Compound, Method, Area-specific resistance (ASR) [fΩ m²]
Σ9(114) copper grain boundary with sulfur in interstice 1 and oxygen substituted at the spacious site, "r²SCAN (CP2K, on a learned potential's structure, mesh ang: 28, transmission mesh ang: 130)", 0.985